Calculated properties

When W4MoS6Te4 (space group Cm) is calculated with r2SCAN+D3(BJ)-ATM, the electron band mass is 0.85 m_e. When InPu (space group P4/mmm) is calculated with PET-OMat-S (machine-learned potential), the volume per atom is 25.4 Å³/atom. We ran vdW-DF-C09 on Rb3CsOBr2 (space group Immm) (remark: doubtful: it includes the strain energy of another functional's geometry) and found that its ΔE_f is -1.76 eV/atom. When the (100) Al2Ga3InP6 surface (space group C2) (11.7 Å thick layer) is calculated with N12-SX, the calculated VBM–CBM gap is 1.94 eV.